Simulation summary

## cubic MnCo (Pm-3m)
r2SCAN results
strain ε of the best symmetry-retaining coincidence lattice with Si(001): 4.2 %
minimal coincident interface area (MCIA) with Si(001) at 2% tolerance: 74 Å²
misfit strain for the best simple symmetry-preserving match to Si(001): 4.2 %
strain ε at the optimal simple lattice match with Si(001): 4.2 %

## tetragonal BaCaAlF₇ (P-42₁m)
r2SCAN results
formation energy from the elements: -4.00 eV atom⁻¹

## trigonal LaMnFeO₆ (P312)
r2SCAN+U results
magnetic moment: 0.00 μB per atom

## trigonal LaCrTeO₆ (P312)
r2SCAN results
volume per atom: 13.4 Å3/atom

## trigonal LaCo₈Br (P-3)
r2SCAN results
ε_misfit for the best simple lattice match to h-BN(0001) without symmetry breaking: 2.2 %

## tetragonal Co₂O(PO₄) (I4₁/amd)
r2SCAN results
magnetic moment: 0.00 μB per atom

## tetragonal ZnAc₂HfO₆ (I4/m)
r2SCAN results
magnetic moment: 0.00 μB per atom

## tetragonal Zn₂NiCo₂Se₅ (P-4m2)
r2SCAN results
maximum local magnetic moment: 2.29 μ_B
magnetization: 0.00 T
magnitude of the spin polarization at the Fermi level: 0.0 %
min(E_non-FM) − EFM: -125 meV per magnetic atom

## tetragonal KBa₂SbO (P4/mmm)
r2SCAN+rVV10 results
magnetic moment: 0.00 μB per atom

## LaCoFeO6 (P312)
r2SCAN results
density ρ: 5.43 g/cm³
cohesive energy per atom: 5.32 eV atom⁻¹

## CsFe2PTe (I4mm)
r2SCAN results
volume per atom: 25.7 Å3/atom

## tetragonal MnMo₂Cl₆ (P4₂/mmc)
r2SCAN+U results
maximum local magnetic moment: 4.44 μ_B
magnetization: 0.00 T
min(E_non-FM) − EFM: -366 meV per magnetic atom

## Fe3CrO6 (R32)
r2SCAN+U results
calculated E_gap: 1.67 eV

## tetragonal KMn₄Ru₂Te₂ (I4/mmm)
r2SCAN results
formation energy from the elements: -0.44 eV atom⁻¹

## Mn2Co4BeSi (P4/mmm)
r2SCAN results
magnetic moment: 1.03 μB per atom

## Heusler TiMnCo₂
r2SCAN results
volume per atom: 12.5 Å3/atom

## trigonal Co₅Si₂ (P-3m1)
r2SCAN results
volume per atom: 11.1 Å3/atom

## tetragonal NiFeN (P4/mmm)
r2SCAN results
volume per atom: 9.7 Å3/atom

## tetragonal Nd₂CrO₄ (I4/mmm)
r2SCAN results
volume per atom: 13.9 Å3/atom

## tetragonal Y₂Mn₂GaSi (P4mm)
r2SCAN results
maximum local magnetic moment: 3.73 μ_B
magnetization: 0.00 T
magnitude of the spin polarization at the Fermi level: 0.0 %
min(E_non-FM) − EFM: -193 meV per magnetic atom

## tetragonal SrSi(BO₃)₂ (I-42d)
r2SCAN results
formation energy from the elements: -2.89 eV atom⁻¹

## tetragonal aluminium oxyfluoride (P4/mmm)
r2SCAN results
volume per atom: 8.8 Å3/atom

## trigonal NaMgFeAs₂ (P3m1)
r2SCAN results
misfit strain for the best simple symmetry-preserving match to Ni(111): 1.1 %

## lithium fluoride, partner: Li(001), face: (1 1 0)
PET-OMAD, on a structure that it relaxed and DFT didn't results
interfacial work of adhesion to (001)-oriented lithium, with both relaxation and energies from an ML potential rather than DFT: 0.89 J m-2
wetting ratio with Li(001) from a machine-learned potential (structure relaxed with that potential, not with DFT): 1.06
interface energy with Li(001) from a machine-learned potential (structure relaxed with that potential, not DFT): 0.38 J m-2